First-principles data

Q: What does r2SCAN+U give for ScAlV2O6 (P1)?
A: The effective mass of holes at an angle of 17° to [011̄] is 4.3 m₀, the hole effective mass at 24° from the a axis is 5.8 m₀ and the effective mass of holes at an angle of 17° to [11̄1̄] is 12 m₀.

Task: estimate the r2SCAN shifted to the HSE06 gap result for Ca₂AcRuO₆ (No. 7).
Answer: optical absorption edge at 1 μm⁻¹ (direct transitions only) 2.88 eV, calculated absorption onset relative to the band gap 0.03 eV, optical absorption edge at 10 μm⁻¹ (direct transitions only) 3.08 eV, linear absorption coefficient (direct transitions, 589 nm) 0.00 per μm and ideal solar cell efficiency for a 0.5 μm thick absorber with direct absorption only 5.5 %